- InP (F-43m), primary P recoil, E_PKA = 14.3 eV, one run, T = 0 K, 144 atoms, CN = 4 (In), initial velocity along [-0.2 -1 -0.57], 29° off the PKA→bonded neighbor vector, impact parameter b = 1.2 Å to In 2.2 Å ahead: r2SCAN molecular dynamics distance of the primary knock-on atom (PKA) from its initial position at 39.53 fs 2.27 Å, distance of the primary knock-on atom (PKA) from its initial position at 59.51 fs 3.02 Å, distance of the primary knock-on atom (PKA) from its initial position at 85.85 fs 3.23 Å, distance of the primary knock-on atom (PKA) from its initial position at 132.33 fs 3.30 Å, distance of the primary knock-on atom (PKA) from its initial position at 192.92 fs 3.89 Å, distance of the primary knock-on atom (PKA) from its initial position at 292.05 fs 4.09 Å
- amorphous Si3N4 with areal densities of 4.3 × 10¹⁴ NH2/cm² and 4.3 × 10¹⁴ NH/cm², C atom (bonded to 3 H and N; C-N 1.45 Å; one of 7 alike) of intact adsorbed Zr(NMe2)4, coverage 0.86 × 10¹⁴ cm⁻²: HSE06 ΔSCF on r2SCAN+rVV10 geometries (remark: not checked against measurements; one small patch, and a learned potential made the glass; the surface is metastable, as it has a lower form; partly dissociated, with a bond stretched by over 18%; a bond of the surface opens) ΔBE C 1s vs. isolated Zr(NMe2)4 molecule (C bonded to 3 H and N, 8-atom average) -0.76 eV
- Si(100)-(2×1), with one H on each dimer atom, gain peak (mostly the O-C stretch of CH3 bonded to O) in the infrared difference spectrum (after less before, reacting groups only, field normal to the surface, 20 cm-1 line width) of the step Si-H* + SiPh(OMe)3 → Si-SiPh(OMe)2* + MeOH, 1.2 nm² cell: r2SCAN+rVV10 (remark: the product may have lower forms) vibrational frequency in the harmonic approximation 1082 cm-1
- a-In-Zn-O (cation ratio In:Zn = 1:5), O atom (bonded to 2 In and 2 Zn at 1.90 to 2.28 Å), pristine structure from quench run 3: r2SCAN with semicore states (remark: such values missed their lab check; a learned potential made the glass) ¹⁷O QCC (C_Q) -2.66 MHz
- AlOs (Pm-3m), Br interstitial defect (Br_i), p(HBr) = p(H2) = 1 bar, assuming no compound formation: PBEsol on rescaled r2SCAN geometries (remark: not checked against measurements; the small cell strains the interstitial, raising its energy) log₁₀ ceq (dissolved Br atoms per host atom, T = 100 °C) -118.0, log₁₀ ceq (dissolved Br atoms per host atom, T = 400 °C) -67.9, log₁₀ ceq (dissolved Br atoms per host atom, T = 800 °C) -44.5
- aqueous Si-N bond scission in Si(NH2)2(OH)-NH2 (a cluster representing silicon nitride) by H3PO4 in the presence of H3O⁺, 1 M pre-complexed etchant, +3 explicit H2O, associative route: B3LYP-D4/C-PCM (remark: this method missed its lab check; ωB97M-V's Si-N barriers are far below those from measured etch rates) Gibbs free energy at 25 °C of the upper point relative to the lower point (points taken from the ωB97M-V barrier) 38.7 kJ/mol
- AsH3 adsorbed on bare hexagonal La2O3(0001), intact molecule, surface coverage 0.83 nm^-2: RPBE-D3//r2SCAN+rVV10 (remark: not checked against measurements) binding energy to the surface (negative if bound) -0.33 eV
- non-crystalline In–Ga–Zn oxide with [In]:[Ga]:[Zn] = 1:1:2, O atom (bonded to 2 Ga and 1 Zn; 2.49 Å from the defect) at an O vacancy with one H 3.1 Å away (charge -1; as H on metal; the missing O was bonded to 2 Ga and 1 Zn; the metals nearest to the vacant site are In at 1.8 Å, Zn at 2.1 Å, Ga at 2.7 Å, In at 3.0 Å and Ga at 3.1 Å): LAK on r2SCAN geometries (remark: such values missed their lab check; a learned potential made the glass; it may ionize in a larger cell; metals trap two of the electrons, and in HSE06 such forms are almost never as stable as charge +1) ¹⁷O QCC (C_Q) 5.60 MHz
- pristine tungsten (110) substrate, surface W atom (bonded to H and 10 W, and to 2 C of the adsorbate; 0.1 Å above the adsorbate-free surface's top heavy atom) beside the adsorbed product of the step Et* → CH2=CH2* + H* (earlier: Et is adsorbed alone), coverage 0.88 × 10¹⁴ cm⁻²: PBEsol ΔSCF on r2SCAN+rVV10 geometries (remark: its lab check passed, but had no case like this; the product may have lower forms) EB(W 4f7/2) (EF = 0, calibrated to one experimental line) 31.38 eV, W 4f7/2 relative binding energy (substrate line set to zero) -0.01 eV
- 4H-SiC (P63mc), As on Si's site next to Mg on Si's site, 4H polytype, charge -1, on the Si site with 4 C at 1.88 to 1.89 Å, atom: As with 4 C at 1.85 to 1.94 Å, part of the defect: PBEsol ΔSCF on r2SCAN geometries (remark: such values missed their lab check) ΔEB(As 3d) relative to As_Si (q = +1) -0.94 eV
- AlN, pair made of a substitutional Ge impurity at the Al site and a substitutional Hf impurity at the Al site (Ge_Al–Hf_Al), charge +1, spin 1/2, about C1 symmetry, nucleus: Al with 4 N at 1.87 to 1.90 Å, 3.15 Å from the atom with the most spin: HSE06 hybrid DFT (remark: this charge is never the stable one; the isotropic part lacks core polarization) ²⁷Al principal hyperfine constant Aii (smallest in magnitude) 16.7 MHz, aluminum-27 A-tensor principal value ranked second by magnitude 17.1 MHz, ²⁷Al principal hyperfine constant Aii (largest in magnitude) 21.3 MHz
- BP (F-43m), Mn_B at the P core of the 30° Shockley partial dislocation, Burgers vector 1/6⟨112⟩, line along ⟨110⟩, glide plane (111), core structure: glide set, with its core atoms paired along the line, one defect per 12.8 Å of line: dielectric-dependent r2SCAN hybrid on r2SCAN geometries (remark: the same calculation in r2SCAN missed its lab check in Si) binding energy to the dislocation (positive = attractive) for a mid-gap Fermi level, charge state 0 at the core and -1 in the bulk 1.85 eV